CdCa3O4 in Pm-3m, No. 221; r2SCAN+D3(BJ); hole conductivity effective mass (directional harmonic mean) 0.844 mₑ; mixing energy relative to CaO and CdO in the Fm-3m structure -9.694 meV per atom
Bi2Ba3O8 in R-3m, No. 166; AK13; hole conductivity effective mass (directional harmonic mean) 1.128 mₑ
K3Ta2NbO9 in Cmmm; PBEsol (remark: doubtful); hole conductivity effective mass (directional harmonic mean) 1.455 mₑ
MgRb2ICl3 in Immm, No. 71; PBEsol; hole conductivity effective mass (directional harmonic mean) 1.232 mₑ; highest phonon frequency at q = 0 for the cell used in the calculation 264.4 cm-1
CdNa2SiS2Se2 in Fmm2, No. 42; LDA (remark: doubtful); hole conductivity effective mass (directional harmonic mean) 0.898 mₑ
Hf3Te2SH3Br3 in Cm, No. 8; rVV10 (remark: doubtful); hole conductivity effective mass (directional harmonic mean) 0.700 mₑ
AlAsSnSe in P3m1, No. 156; mTASK; hole conductivity effective mass (directional harmonic mean) 0.502 mₑ
Bi2Si2O7 in C2/m, No. 12; r2SCAN+D3(BJ)-ATM; hole conductivity effective mass (directional harmonic mean) 0.940 mₑ
ZnBa2H6 in P-3m1, No. 164; WC; hole conductivity effective mass (directional harmonic mean) 0.504 mₑ
B2NP in P-4m2, No. 115, (001) biaxial strain, ε = +0.8%; LAK; hole conductivity effective mass (directional harmonic mean) 0.298 mₑ; strain energy Es 1.654 meV per atom; average of the two in-plane principal stresses (tension taken as positive) 3.966 GPa
ordered NaAl0.5Ga0.5S2 in I-42m, No. 121; r²SCAN (remark: doubtful); hole conductivity effective mass (directional harmonic mean) 0.792 mₑ
Mg2NBr in R-3m, No. 166; TASK (remark: doubtful); hole conductivity effective mass (directional harmonic mean) 0.709 mₑ
Bi2MgSrRb2 in P-4m2, No. 115; mBJ (remark: doubtful); hole conductivity effective mass (directional harmonic mean) 2.545 mₑ
GaAgMgTe3 in Cm, No. 8; SCAN (remark: doubtful); hole conductivity effective mass (directional harmonic mean) 0.588 mₑ
MgZnGeSeS3 in P1; PBEsol; hole conductivity effective mass (directional harmonic mean) 0.459 mₑ; VRH shear modulus G 22.06 GPa; Young's modulus (Voigt–Reuss–Hill average) 55.84 GPa; highest phonon frequency at q = 0 for the cell used in the calculation 374.2 cm-1; mixing energy relative to MgZnGeS4 and MgZnGeSe4 in the I-4 structure 2.460 meV per atom; Hill-averaged Poisson ratio 0.266
CsPN2 in Fd-3m, No. 227; PBEsol (remark: doubtful); hole conductivity effective mass (directional harmonic mean) 0.682 mₑ
ScSnSbTe4 in R3m; rVV10; hole conductivity effective mass (directional harmonic mean) 0.419 mₑ; VRH shear modulus G 21.19 GPa; Young's modulus (Voigt–Reuss–Hill average) 53.45 GPa; elastic stiffness constant C11 68.62 GPa; elastic stiffness constant C12 21.52 GPa
Mg2Ge2P3Sb in C2; PBEsol+D3; hole conductivity effective mass (directional harmonic mean) 0.206 mₑ
Li2PbSSe2 in Cmc21; r²SCAN (remark: doubtful: two programs disagree under PBEsol); hole conductivity effective mass (directional harmonic mean) 0.983 mₑ
In2LuAlS6 in R3; r2SCAN+SOC; hole conductivity effective mass (directional harmonic mean) 0.974 mₑ
ZnCd2HgS3Se in Pm; r2SCAN+SOC; hole conductivity effective mass (directional harmonic mean) 0.260 mₑ; mixing energy relative to Cd3HgS3Se and Zn3HgS3Se in the Amm2 structure 16.40 meV per atom
Li2SrPbSb2 in P-3m1; PBEsol+D3(BJ); hole conductivity effective mass (directional harmonic mean) 0.207 mₑ; median energy of optical transitions 1.672 eV
Ge4MgSSe4 in R3m, No. 160; PBEsol (remark: doubtful); hole conductivity effective mass (directional harmonic mean) 0.685 mₑ
Pb5SnSiO8 in Imm2, No. 44; PBEsol (remark: doubtful: two programs disagree under PBEsol); hole conductivity effective mass (directional harmonic mean) 1.675 mₑ